First-principles data

| crystal | space group | case | functional | remark | magnetization M [Bohr magnetons per atom] |
|---|---|---|---|---|---|
| Cs2V2Br5Cl | Amm2 | - | DFT (PBEsol) | not the ground state | 0.6 |
| Co1 Fe2 Rh6 Zr3 | C2/m | - | BEEF-vdW | not the ground state | 0.7 |
| F6 Nb1 V1 | I4/mmm | +3% biaxial strain parallel to (001) | v2-sregTM | - | 0.0 |
| Fe3CuNi2Ge2 | Fmmm | - | hybrid DFT (HSE06) | - | 1.2 |
| Ba2 F2 O1 Se2 V2 | I4/mmm | - | PBEsol+SOC | not the ground state | 0.5 |
| hexagonal Co₃N | - | - | HISS | doubtful: the cell isn't fully relaxed | 1.6 |
| VRuF6 | R-3 | - | hybrid DFT (HSE06) | - | 0.1 |
| MnO | P63mc | on the lattice of CdO | TASK | - | 2.5 |
| Co2Ni3Ag | P4/mmm | +1.5% biaxial strain in the (001) plane, other dimensions held | DFT (LDA) | - | 0.9 |
| Pd1 Rh2 Ti3 | P4/mmm | - | DFT (PBEsol) | - | 0.0 |
| Fe4 Hf1 Pd1 | F4̄3m | - | r2SCAN+SOC | - | 1.6 |
| Fe1 La2 Mg1 S6 | R3̄ | - | DFT (PBEsol) | - | 0.2 |